Simulation summary

Q: What does HSE06 give for a nanosheet of ScBiTa2O4S4?
A: The theoretical direct gap Eg,dir is 2.763 eV.

Task: estimate the HSE06 result for monoclinic Hf2TiS3Se3 (space group Cm, No. 8) (-0.75% equibiaxial strain in (001)).
Answer: theoretical direct gap Eg,dir 0.991 eV

Q: What does PBE give for a sheet of LaOBiS2 (+2% biaxial strain in its plane)?
A: The theoretical direct gap Eg,dir is 0.969 eV.

Task: estimate the HSE06@PBE result for trigonal ordered MoS1.5Te0.5 (space group P3m1, No. 156).
Answer: theoretical direct gap Eg,dir 1.490 eV